* Cu(111) (clean surface), ordered monolayer of the alkyne C10H18 (R-C≡CH → RCC* + ½ H2, R = octyl): r²SCAN+rVV10 on rev-vdW-DF2 geometries (remark: not checked against measurements; a small difference, which magnifies errors) differential reaction energy per molecule from 3.64 to 4.55 molecules/nm² (negative = favorable) -1.2 eV, differential reaction energy per molecule from 4.55 to 5.21 molecules/nm² (negative = favorable) -1.8 eV
* α-Al2O3 (surface orientation (0001), no adsorbates), ordered monolayer of the thiol C12H10S (R-SH → RS* + H*, R = biphenyl-4-yl, H* on a surface anion): r²SCAN+rVV10 on rev-vdW-DF2 geometries (remark: not checked against measurements; a small difference, which magnifies errors) differential reaction energy per molecule from 2.56 to 3.41 molecules/nm² (negative = favorable) -2.3 eV, differential reaction energy per molecule from 3.41 to 5.11 molecules/nm² (negative = favorable) -1.8 eV
* clean monoclinic HfO2(001), ordered monolayer of the carboxylic acid C13H26O2 (R-COOH → RCOO* + H*, R = dodecyl, H* on a surface anion): BEEF-vdW on rev-vdW-DF2 geometries (remark: not checked against measurements; a small difference, which magnifies errors; at one density or more, includes a rearrangement of the surface) differential reaction energy per molecule from 2.53 to 3.79 molecules/nm² (negative = favorable) -1.8 eV
* W(110) (clean surface), ordered monolayer of the phosphonic acid C6H7O3P (R-PO(OH)2 → RPO3H* + ½ H2, R = phenyl): optB88-vdW on rev-vdW-DF2 geometries (remark: not checked against measurements; a small difference, which magnifies errors) differential reaction energy per molecule from 3.54 to 4.04 molecules/nm² (negative = favorable) -3.3 eV, differential reaction energy per molecule from 4.04 to 4.72 molecules/nm² (negative = favorable) -4.5 eV
* amorphous SiO2 with 4.1 OH per nm², inhibitor layer of dichlorodimethylsilane (bound by SiMe2Cl2 + H* → SiC2H6Cl* + HCl), 1.45 nm² cell: rev-vdW-DF2//r²SCAN+rVV10 (remark: r2SCAN+rVV10 missed its lab check on layers' densities and losses; one patch of a glass that a learned potential made; the slab has a lower form; this layer may not form) differential reaction energy per molecule between coverages of 0 and 0.7 nm⁻² -0.55 eV, differential reaction energy per molecule between coverages of 0.7 and 1.4 nm⁻² -0.26 eV, differential reaction energy per molecule between coverages of 1.4 and 2.1 nm⁻² -0.26 eV, differential reaction energy per molecule between coverages of 2.1 and 2.8 nm⁻² -0.05 eV, differential reaction energy per molecule between coverages of 2.8 and 3.4 nm⁻² 0.30 eV
* bare (110) face of molybdenum, inhibitor layer of bis(dimethylamino)dimethylsilane (bound by SiMe2(NMe2)2 → SiC6H17N2* + ½ H2), slab cell with a surface area of 1.54 nm²: rev-vdW-DF2//r²SCAN+rVV10 (remark: r2SCAN+rVV10 missed its lab check on layers' densities and losses; its electronic state is in doubt; the full layer is bonded otherwise than a lone molecule) differential reaction energy per molecule between coverages of 2 and 2.6 nm⁻² 0.91 eV
* Ru(0001) (clean surface), ordered monolayer of the alcohol C4H10O (R-OH → RO* + ½ H2, R = butyl): r²SCAN+rVV10 on rev-vdW-DF2 geometries (remark: not checked against measurements; a small difference, which magnifies errors) differential reaction energy per molecule from 3.97 to 4.54 molecules/nm² (negative = favorable) -1.0 eV, differential reaction energy per molecule from 4.54 to 5.29 molecules/nm² (negative = favorable) -0.9 eV